Simulation summary

Zr₂Pd₃Pt₄ in C2/m / r2SCAN meta-GGA / spectral reflectance R(λ) at 450 nm: 52 % / spectral reflectance R(λ) at 550 nm: 54 % / spectral reflectance R(λ) at 633 nm: 57 % / spectral reflectance R(λ) at 650 nm: 57 %
Sn₇SBr₁₂ in R3̄ / r2SCAN+rVV10 / V_zz at the S nucleus: 0.42 ×10²¹ V/m² / asymmetry parameter of the electric field gradient at S: 0.00 / S quadrupolar coupling magnitude: 0.704 MHz / highest-frequency S NQR line: 0.352 MHz
ScMg₃Au₂ in Pmc2₁ / r2SCAN meta-GGA / Sc 3d partial density of states at the Fermi level per eV per Sc atom: 1.30 / Au 5d partial density of states at the Fermi level per eV per Au atom: 0.050
C₁₄H₁₀O₆U in C2/m / HSE06 hybrid DFT / theoretical energy band gap: 3.11 eV
In₃HfI₇ in Cm / r2SCAN+rVV10 / volume per atom: 41.4 Å³ per atom
Ba₃V(BO₃)₃ in R3̄ / r2SCAN+U / effective density of states in the valence band at 300 K: 1.7e+21 cm^-3 / separation of the two highest valence bands in the VBM spin channel: 0.00 eV / energy separation between the spin-up and spin-down valence-band maxima: 1.43 eV
Nb₁₂AuGa₃ in Pmmm / r2SCAN meta-GGA / total m_s (with SOC): 0.48 μB per formula unit
C₅H₁₆CdCl₂O₉P₂ in P1̄ / r2SCAN+rVV10 / m*_DOS (electrons): 5.1 m_e / effective density of states in the conduction band at 300 K: 2.9e+20 cm^-3 / energy offset of the second conduction band from the first: 0.06 eV / hole effective mass: 18 m_e / density of states effective mass of holes: 12 m_e / effective density of states in the valence band at 300 K: 1e+21 cm^-3
C₁₀H₁₂I₄N₂Pb in P2₁/c / r2SCAN+rVV10 / B/G: 2.84 / longitudinal speed of sound: 2.61 km/s / shear sound velocity: 1.28 km/s / average elastic wave velocity v_m: 1.43 km/s / T_D: 174 K / minimum phonon thermal conductivity: 0.47 W m-1 K-1
Ca₂Au₅Al₂ in P4/mmm / r2SCAN meta-GGA / volume per atom: 20.3 Å³ per atom
Zr₄ZnSn in P4/mcc / r2SCAN meta-GGA / interband part of Im ε(ω) at a photon energy of 0.5 eV: 72 / interband part of Im ε(ω) at a photon energy of 0.75 eV: 48 / interband part of Im ε(ω) at a photon energy of 1 eV: 33 / interband part of Im ε(ω) at a photon energy of 1.25 eV: 24 / interband part of Im ε(ω) at a photon energy of 1.5 eV: 20 / interband part of Im ε(ω) at a photon energy of 2 eV: 19
NiPt₂Cu in R3̄m / r2SCAN meta-GGA / optical dielectric constant (real part, 633 nm): -13 / Im(ε) at 633 nm: 19